Computed values

We ran transition-state theory with Eckart tunneling on ωB97M-V//ωB97X-D3(BJ) on gas-phase HCl activation by Mo(CO)5 through oxidative addition to yield MoHCl(CO)5 (remark: this method missed its lab check on rates; part of the path wasn't followed, so the barrier may be higher; overstated, as the saddle lies below the reactants; may be far slower at low pressure) and found that its log10 of the reaction probability per collision (100 °C, high-pressure limit) is -2.3, its log10 of the reaction probability per collision (200 °C, high-pressure limit) is -2.5, its log10 of the reaction probability per collision (300 °C, high-pressure limit) is -2.7 and its log10 of the reaction probability per collision (400 °C, high-pressure limit) is -2.7.

We ran transition-state theory with Eckart tunneling on ωB97M-V//ωB97X-D3(BJ) on the gas-phase reaction RuO4 + HOSiH2OSiH2OH → RuO3(OSiH2OSiH2OH)(OH) (second reactant: a molecular model of a pair of neighbouring silanols; surface modeled: silica) (remark: not checked against measurements; a proton relay through the neighboring OH wasn't searched, and can be far lower) and found that its log10 of the reaction probability per collision (100 °C, high-pressure limit) is -21.5, its log10 of the reaction probability per collision (200 °C, high-pressure limit) is -18.3, its log10 of the reaction probability per collision (300 °C, high-pressure limit) is -16.1 and its log10 of the reaction probability per collision (400 °C, high-pressure limit) is -14.6.

We ran transition-state theory on optB88-vdW//r2SCAN+rVV10 on the reaction SnCl4 → SnCl3* + Cl* on bare Si(100) in the p(2×2) buckled-dimer reconstruction (1.18 nm² cell, gas at 10 Pa) (remark: r2SCAN+rVV10 missed its lab check on sticking probabilities; a lower, reacted state exists; an upper limit; no saddle was found) and found that its log10 of the reaction probability per collision (250 °C) is 0.0.

When the reaction [C6H6N]* + Mo(NtBu)2(NMe2)2 → NMe2* + [C6H6N]Mo(NtBu)2(NMe2) (Mo(NtBu)2(NMe2)2 = bis(tert-butylimido)bis(dimethylamido)molybdenum) at a full inhibitor layer of aniline (bound by aniline + OH* → C6H6N* + H2O; 4.5 per nm²) on amorphous Al2O3 with 7.2 OH per nm² (1.11 nm² cell, gas at 10 Pa) is calculated with transition-state theory on rev-vdW-DF2//r2SCAN+rVV10 (remark: not checked against measurements; a higher saddle may lie on the way; a surface atom is drawn up, over an unknown barrier; an inhibitor lifts off the surface, over an unknown barrier; from a constrained structure, not a true saddle; includes a rearrangement of the surface; one patch of a glass that a learned potential made; the slab has a lower form; the top may be a constrained point on the way into the layer; with estimated vibrations), the log10 of the reaction probability per collision (250 °C) is -33.6.

When the gas-phase silylation reaction SiH3N(CH3)2 + Si2H6 → CH3N(CH3)SiH2SiH3 + SiH4 is calculated with transition-state theory with Eckart tunneling on ωB97M-V//ωB97X-D3(BJ) (remark: not checked against measurements), the log10 of the reaction probability per collision (100 °C, high-pressure limit) is -37.7, the log10 of the reaction probability per collision (200 °C, high-pressure limit) is -31.0, the log10 of the reaction probability per collision (300 °C, high-pressure limit) is -26.6 and the log10 of the reaction probability per collision (400 °C, high-pressure limit) is -23.6.

When the gas-phase protolysis Pt(CH3)2(CO)2 + HCl → Pt(CH3)Cl(CO)2 + CH4 is calculated with transition-state theory with Eckart tunneling on ωB97M-V//ωB97X-D3(BJ) (remark: this method missed its lab check on rates), the log10 of the reaction probability per collision (100 °C, high-pressure limit) is -16.2, the log10 of the reaction probability per collision (200 °C, high-pressure limit) is -13.6, the log10 of the reaction probability per collision (300 °C, high-pressure limit) is -12.0 and the log10 of the reaction probability per collision (400 °C, high-pressure limit) is -10.7.

When ligand exchange between Ga(CH3)3 and SiH3N(CH3)2 to give Ga(N(CH3)2)(CH3)2 and SiH3CH3 in the gas phase is calculated with transition-state theory with Eckart tunneling on ωB97M-V//ωB97X-D3(BJ) (remark: not checked against measurements), the log10 of the reaction probability per collision (100 °C, high-pressure limit) is -14.7, the log10 of the reaction probability per collision (200 °C, high-pressure limit) is -13.0, the log10 of the reaction probability per collision (300 °C, high-pressure limit) is -11.9 and the log10 of the reaction probability per collision (400 °C, high-pressure limit) is -11.1.

We ran transition-state theory with Eckart tunneling on ωB97M-V//ωB97X-D3(BJ) on the gas-phase reaction WCl5 + Si(NH2)4 → W(NH2)Cl4 + SiCl(NH2)3 (second reactant: a molecular model of an amino group; surface modeled: silicon nitride) (remark: not checked against measurements; another of the model's groups binds in the highest saddle, which may lie too low; overstated, as the saddle lies below the reactants; strong spin-orbit coupling is left out) and found that its log10 of the reaction probability per collision (100 °C, high-pressure limit) is -3.5, its log10 of the reaction probability per collision (200 °C, high-pressure limit) is -4.3, its log10 of the reaction probability per collision (300 °C, high-pressure limit) is -4.8 and its log10 of the reaction probability per collision (400 °C, high-pressure limit) is -5.2.